DFT (r2SCAN) gives In2Al3AsSb4 [R3m] a calculated minimum direct band gap of 0.276 eV.
TASK gives SnAg2BeTe4 [Ama2] a calculated minimum direct band gap of 0.481 eV.